Calculated properties

We ran r2SCAN+rVV10 on trigonal RaSr₂S₃ [P3̄m1, #164] and found that its distance to the next valence band is 0.00 eV. When triclinic Cd₂(PO₄)(OH) [P1̄, #2] is calculated with r2SCAN, the distance to the next valence band is 0.12 eV. We ran r2SCAN+rVV10 on monoclinic C₁₁H₁₂O₇S [P2₁/m, #11] and found that its distance to the next valence band is 0.00 eV. We ran r2SCAN+rVV10 on orthorhombic Ba₂OTe [Cmcm, #63] and found that its distance to the next valence band is 0.37 eV. We ran r2SCAN on Ba2SrV2O8 [R-3m] and found that its distance to the next valence band is 0.00 eV. When cubic ordered Mg₀.₇₅Zn₀.₂₅O [P4̄3m, #215] is calculated with r2SCAN, the distance to the next valence band is 0.00 eV. We ran r2SCAN+rVV10 on hexagonal C₆H₆N₉Na₃O₃ [P6̄2c, #190] and found that its distance to the next valence band is 0.01 eV. When triclinic C₂₂H₃₀N₂O₁₂ [P1̄, #2] is calculated with r2SCAN+rVV10, the distance to the next valence band is 0.10 eV. When KScTeSe [R3m] is calculated with r2SCAN+rVV10, the distance to the next valence band is 0.00 eV. We ran r2SCAN+rVV10 on orthorhombic RbNa₂As [Pmmn, #59] and found that its distance to the next valence band is 0.00 eV. We ran r2SCAN on rhombohedral Sr₃MoO₆ [R3̄, #148] and found that its distance to the next valence band is 0.00 eV. We ran r2SCAN on orthorhombic FrPH₄ [Cmcm, #63] and found that its distance to the next valence band is 0.10 eV.